Calculated properties

| crystal | space group | functional | remark | surface energy [J/m²] |
|---|---|---|---|---|
| SnGe25Si14 (311) | P-4 | DFT (r2SCAN) | may be polar | 1.33 |